DFT results

formula & system & theory & remark & result \\
\hline
aqueous reaction of [B(OH)3-F]⁻ with H3O⁺ that splits the B-F bond by acid hydrolysis & 3 further explicit waters, etchant at 1 mol/L, dissociative path & ωB97M-V/SMD//B3LYP-D4 & this method missed its lab check; the change with temperature is unreliable & Gibbs energy barrier at 80 °C (largest rise from the reactants or any minimum reached first) 41.5 kJ/mol; log10 of the Eyring rate per bond in s⁻¹ (80 °C, 1 mol/L of etchant) 6.7; Gibbs energy barrier at 160 °C (largest rise from the reactants or any minimum reached first) 54.0 kJ/mol; log10 of the Eyring rate per bond in s⁻¹ (160 °C, 1 mol/L of etchant) 6.4 \\
wet chemical oxidation of the Si-Ge bond in SiGe (cluster model SiH(GeH3)(OH)-GeH3) by aqueous H2O2 & 3 further explicit waters, etchant at 1 mol/L, multistep oxidation & ωB97M-V/SMD//B3LYP-D4 & this method missed its lab check; the change with temperature is unreliable; ωB97M-V's barriers for Ge and SiGe are far above those from measured etch rates & Gibbs energy barrier at 80 °C (largest rise from the reactants or any minimum reached first) 102.0 kJ/mol; log10 of the Eyring rate per bond in s⁻¹ (80 °C, 1 mol/L of etchant) -2.2 \\
the aqueous cleavage of the Si-F bond of Si(OSiH3)(OH)2-F (a cluster model of fluorinated SiO2) by water & 3 further explicit waters, in pure water, associative path & ωB97M-V/SMD//B3LYP-D4 & this method missed its lab check; the change with temperature is unreliable & Gibbs energy barrier at 80 °C (largest rise from the reactants or any minimum reached first) 83.1 kJ/mol; log10 of the Eyring rate per bond in s⁻¹ (80 °C, in pure water) 0.6; Gibbs energy barrier at 160 °C (largest rise from the reactants or any minimum reached first) 98.0 kJ/mol; log10 of the Eyring rate per bond in s⁻¹ (160 °C, in pure water) 1.1 \\
Ge-Si oxidation reaction of GeH2(OH)-SiH3 (a molecular model of SiGe) with aqueous peroxyacetic acid & 3 further explicit waters, etchant at 1 mol/L, multistep oxidation & ωB97M-V/SMD//B3LYP-D4 & this method missed its lab check; the change with temperature is unreliable; ωB97M-V's barriers for Ge and SiGe are far above those from measured etch rates & Gibbs energy barrier at 80 °C (largest rise from the reactants or any minimum reached first) 89.7 kJ/mol; log10 of the Eyring rate per bond in s⁻¹ (80 °C, 1 mol/L of etchant) -0.4 \\
Ge-Ge bond breaking by HF in aqueous germanium etching (cluster model Ge(OH)3-GeH3) & 3 further explicit waters, etchant at 1 mol/L, associative path & ωB97M-V/SMD//B3LYP-D4 & this method missed its lab check; the change with temperature is unreliable; ωB97M-V's barriers for Ge and SiGe are far above those from measured etch rates & Gibbs energy barrier at 80 °C (largest rise from the reactants or any minimum reached first) 166.6 kJ/mol; log10 of the Eyring rate per bond in s⁻¹ (80 °C, 1 mol/L of etchant) -11.8 \\
aqueous-phase scission of the indium–oxygen bond in InF2(H2O)-OIn(OH)2(H2O) (a molecular model for In2O3) by HCl & 3 further explicit waters, etchant at 1 mol/L, its parts already together, a path on which the metal first binds the new group & ωB97M-V/SMD//B3LYP-D4 & this method missed its lab check; the change with temperature is unreliable; the metal has fewer neighbors than in many solids, so may react far more easily than its film; the metal may hold too few waters; ωB97M-V's barriers on metals are below measured ones; forms with a further bridge, which can be much lower, were left out & Gibbs energy barrier at 80 °C (largest rise from the reactants or any minimum reached first) 54.6 kJ/mol; log10 of the Eyring rate per bond in s⁻¹ (80 °C, 1 mol/L of preassociated etchant) 4.8 \\
aqueous cleavage of the Zr-O bond of Zr(OH)3-OSi(OH)3 (a cluster model of a silicate of Zr) by water & 3 further explicit waters, in pure water, hydrolysis & ωB97M-V/SMD//B3LYP-D4 & this method missed its lab check; the change with temperature is unreliable; the metal has fewer neighbors than in many solids, so may react far more easily than its film; the metal may hold too few waters; ωB97M-V's barriers on metals are below measured ones; forms with a further bridge, which can be much lower, were left out & Gibbs energy barrier at 80 °C (largest rise from the reactants or any minimum reached first) 56.2 kJ/mol; log10 of the Eyring rate per bond in s⁻¹ (80 °C, in pure water) 4.6; Gibbs energy barrier at 160 °C (largest rise from the reactants or any minimum reached first) 58.7 kJ/mol; log10 of the Eyring rate per bond in s⁻¹ (160 °C, in pure water) 5.9 \\
Si nitride Si-N bond cleavage by HF2⁻ (Si(NH2)2F-NHSiH3 cluster, aqueous phase) & 4 further explicit waters, etchant at 1 mol/L, associative path & ωB97M-V/SMD//B3LYP-D4 & this method missed its lab check; the change with temperature is unreliable; probably overstates the barrier, as another protonated group would leave first; another path, with a much lower barrier, may be taken instead; ωB97M-V's Si-N barriers are far below those from measured etch rates & Gibbs energy barrier at 80 °C (largest rise from the reactants or any minimum reached first) 47.3 kJ/mol; log10 of the Eyring rate per bond in s⁻¹ (80 °C, 1 mol/L of etchant) 5.9 \\
hydrolysis of the Si–O bond of SiF3-OH in aqueous solution & 3 further explicit waters, in pure water, associative path & ωB97M-V/SMD//B3LYP-D4 & this method missed its lab check; the change with temperature is unreliable & Gibbs energy barrier at 80 °C (largest rise from the reactants or any minimum reached first) 29.0 kJ/mol; log10 of the Eyring rate per bond in s⁻¹ (80 °C, in pure water) 8.6; Gibbs energy barrier at 160 °C (largest rise from the reactants or any minimum reached first) 41.5 kJ/mol; log10 of the Eyring rate per bond in s⁻¹ (160 °C, in pure water) 8.0 \\
the aqueous cleavage of the Si-N bond of Si(CH2SiH3)(OH)2-NHSiH3 (a cluster model of SiCN) by water & 3 further explicit waters, in pure water, direct path with no adduct & ωB97M-V/SMD//B3LYP-D4 & this method missed its lab check; the change with temperature is unreliable; ωB97M-V's Si-N barriers are far below those from measured etch rates & Gibbs energy barrier at 80 °C (largest rise from the reactants or any minimum reached first) 103.9 kJ/mol; log10 of the Eyring rate per bond in s⁻¹ (80 °C, in pure water) -2.5; Gibbs energy barrier at 160 °C (largest rise from the reactants or any minimum reached first) 118.3 kJ/mol; log10 of the Eyring rate per bond in s⁻¹ (160 °C, in pure water) -1.3 \\
the aqueous cleavage of the Zr-O bond of ZrF3-OZr(OH)3 (a cluster model of ZrO2) by water & 3 further explicit waters, in pure water, hydrolysis & ωB97M-V/SMD//B3LYP-D4 & this method missed its lab check; the change with temperature is unreliable; the metal has fewer neighbors than in many solids, so may react far more easily than its film; the metal may hold too few waters; ωB97M-V's barriers on metals are below measured ones; forms with a further bridge, which can be much lower, were left out & Gibbs energy barrier at 80 °C (largest rise from the reactants or any minimum reached first) 45.4 kJ/mol; log10 of the Eyring rate per bond in s⁻¹ (80 °C, in pure water) 6.2; Gibbs energy barrier at 160 °C (largest rise from the reactants or any minimum reached first) 46.6 kJ/mol; log10 of the Eyring rate per bond in s⁻¹ (160 °C, in pure water) 7.3 \\
aqueous cleavage of the Si-H bond of Si(OH)-H on an edge of a ten-atom cage cut from silicon and capped with H, as on a (100) face (a cluster model of silicon) by OH⁻ & 3 further explicit waters, etchant at 1 mol/L, associative path & ωB97M-V/SMD//B3LYP-D4 & this method missed its lab check; the change with temperature is unreliable & Gibbs energy barrier at 80 °C (largest rise from the reactants or any minimum reached first) 66.8 kJ/mol; log10 of the Eyring rate per bond in s⁻¹ (80 °C, 1 mol/L of etchant) 3.0 \\
aqueous W-O scission with H2PO4⁻ as the etching species (WO2(OH)-OWO2OH cluster for WO3) & 3 further explicit waters, etchant at 1 mol/L, a path on which the metal first binds the new group & ωB97M-V/SMD//B3LYP-D4 & this method missed its lab check; the change with temperature is unreliable; the metal has fewer neighbors than in many solids, so may react far more easily than its film; the metal may hold too few waters; ωB97M-V's barriers on metals are below measured ones; forms with a further bridge, which can be much lower, were left out & Gibbs energy barrier at 80 °C (largest rise from the reactants or any minimum reached first) 42.1 kJ/mol; log10 of the Eyring rate per bond in s⁻¹ (80 °C, 1 mol/L of etchant) 6.6; Gibbs energy barrier at 160 °C (largest rise from the reactants or any minimum reached first) 41.9 kJ/mol; log10 of the Eyring rate per bond in s⁻¹ (160 °C, 1 mol/L of etchant) 7.9 \\
Si-O bond breaking by H3PO4(aq) in a cluster model of HSQ (SiH(OH)2-OSiH3) & 3 further explicit waters, etchant at 1 mol/L, associative path & ωB97M-V/SMD//B3LYP-D4 & this method missed its lab check; the change with temperature is unreliable & Gibbs energy barrier at 80 °C (largest rise from the reactants or any minimum reached first) 83.1 kJ/mol; log10 of the Eyring rate per bond in s⁻¹ (80 °C, 1 mol/L of etchant) 0.6; Gibbs energy barrier at 160 °C (largest rise from the reactants or any minimum reached first) 100.3 kJ/mol; log10 of the Eyring rate per bond in s⁻¹ (160 °C, 1 mol/L of etchant) 0.9 \\
cleavage of the Ga–O bond by the oxygen atom of NH2OH in a Ga(OH)2(H2O)-OGa(OH)2(H2O) cluster representing Ga2O3 in water & 3 further explicit waters, etchant at 1 mol/L, a path on which the metal first binds the new group & ωB97M-V/SMD//B3LYP-D4 & this method missed its lab check; the change with temperature is unreliable; the metal has fewer neighbors than in many solids, so may react far more easily than its film; the metal may hold too few waters; ωB97M-V's barriers on metals are below measured ones; forms with a further bridge, which can be much lower, were left out & Gibbs energy barrier at 80 °C (largest rise from the reactants or any minimum reached first) 36.6 kJ/mol; log10 of the Eyring rate per bond in s⁻¹ (80 °C, 1 mol/L of etchant) 7.5 \\
oxidative reaction of CH3C(O)OOH with the Si–Si linkage of the silicon model cluster Si(SiH3)F2–SiH3 in aqueous medium & 3 further explicit waters, etchant at 1 mol/L, multistep oxidation & ωB97M-V/SMD//B3LYP-D4 & this method missed its lab check; the change with temperature is unreliable & Gibbs energy barrier at 80 °C (largest rise from the reactants or any minimum reached first) 68.9 kJ/mol; log10 of the Eyring rate per bond in s⁻¹ (80 °C, 1 mol/L of etchant) 2.7 \\